Li₄SnS₄ (I4̄2m, No. 121) by WC -> me* 0.51 m0
Cu2ZnBr2I2 (P1) by GFN1-xTB (tight binding) -> me* 0.42 m0
LaFCl₂ (R3m, No. 160), uniaxial [11̄00] strain of +0.5% by PBEsol+D3 (remark: doubtful: it relaxed to a cell whose proportions differ from the given one's by over 8%) -> me* 8.06 m0
C5H10N2Te2 (C2/c) by rVV10 (remark: doubtful) -> me* 2.93 m0
In₄SiO₈ (C2/m, No. 12) by r²SCAN -> me* 0.25 m0
BaCaAg₂Te₂F₂ (P4mm, No. 99) by PBEsol -> me* 0.22 m0
CsSrBiBr₆ (P3̄1c, No. 163), in the CsCaBiBr₆ lattice by PBEsol -> me* 1.81 m0
ScAgO₂ (P6₃/mmc, No. 194) by r²SCAN -> me* 0.59 m0
PbMgAsO₄F (C2/c, No. 15), in the CaMgAsO₄F lattice by HSE06 -> me* 0.94 m0
RbTaP₂O₈ (C2/m, No. 12), +1.5% strain along the [001] axis, no transverse cell relaxation by EV93 (remark: doubtful) -> me* 1.16 m0
C₈H₁₂N₄ (P1̄, No. 2) by r2SCAN+D3(BJ) -> me* 3.64 m0
CoPtF₆ (P3̄1c, No. 163) by r2SCAN+rVV10 (remark: doubtful) -> me* 2.00 m0
LiAgHgSiS4 (Pc) by PBEsol -> me* 0.25 m0
AsAuF₆ (Fm3̄m, No. 225), in the SbAuF₆ lattice by PBEsol -> me* 0.52 m0
Sr₂TeCl₂ (R3̄m, No. 166) by r2SCAN+D3(BJ) -> me* 0.58 m0
SnO (Pmn21), -1.5% biaxial strain in the (100) plane by r2SCAN+rVV10 -> me* 0.32 m0
La₂CdZnBi₂O₂ (P4̄m2, No. 115) by PBEsol (remark: doubtful: the gap is so narrow that the bands may be inverted) -> me* 1.63 m0
As₂Se₃ (Pnma, No. 62) by r2SCAN+D3(BJ) -> me* 0.30 m0 [experiment: As2Se3 (phase not stated): electron mass = 0.36 m_e]
Cd₂HgS₃ (Imm2, No. 44) by PBEsol -> me* 0.06 m0
C20H10N2 (P-1), at 1.5 GPa by rVV10 -> me* 2.47 m0
Lu₃CuSiSe₇ (P6₃, No. 173) by PBEsol -> me* 0.35 m0
Tl₂TeO₂F₄ (I4/m, No. 87) by HLE16 (remark: doubtful) -> me* 5.47 m0
COSe (R3m), at 2 GPa by TASK (remark: doubtful) -> me* 1.67 m0
Pb₃CdTe₄ (P4̄3m, No. 215) by MVS -> me* 0.29 m0